ZrSr3Ba3O8 [C2/m, monoclinic] | B3PW91 | mixing energy relative to Sr6ZrO8 and Ba6ZrO8 in the Fm-3m structure: 26.73 meV atom⁻¹